First-principles data

With r²SCAN, we obtain for Ti6GaC (space group R-3) an elastic shear modulus of 61 GPa and a Young modulus of 158 GPa. With r²SCAN, we obtain for Ag₂In₈Sb₄As₃Te₃ (space group No. 5) an elastic shear modulus of 17 GPa and a Young modulus of 46 GPa.